Formula, System, Theory, Remark, Result
"NF3-adsorbed hydroxylated m-HfO2 (001) surface, 7.6 bridging OH groups/nm²", "coverage 0.95 per nm², intact", RPBE-D3//r2SCAN+rVV10, "not checked against measurements; at best metastable, as a reacted form is lower in r2SCAN+rVV10", "adsorption energy, negative when adsorption is favourable -0.10 eV"
SiH3CH3 adsorbed on Si-terminated CoSi2(111) precovered with 3.6 CO per nm², 1.12 nm² cell, RPBE//rev-vdW-DF2, the same calculation in rev-vdW-DF2 missed its lab check on clean surfaces, "surface binding energy of the adsorbate, Eb (negative if bound) 0.17 eV; weakening of adsorption relative to the clean surface (positive if weaker) 0.04 eV"
adsorbed SiH3CH3 on the mixed Ru/Si-terminated (110) surface of CsCl-type RuSi with a precoverage of 13.4 O atoms per nm², 0.97 nm² cell, optB88-vdW//rev-vdW-DF2, the same calculation in rev-vdW-DF2 missed its lab check on clean surfaces; the surface itself rearranges; the layer rearranges into a lower form than its reference; it may split as it lands; may include a further rebuilding of the surface, "surface binding energy of the adsorbate, Eb (negative if bound) -0.39 eV"
"MeOH adsorbed on hydroxylated α-Al2O3(0001), with 5.1 terminal OH and 5.1 bridging OH per nm²", "coverage 0.73 per nm², intact", r2SCAN+rVV10, not checked against measurements; a bond of the surface opens, "adsorption energy, negative when adsorption is favourable -1.14 eV"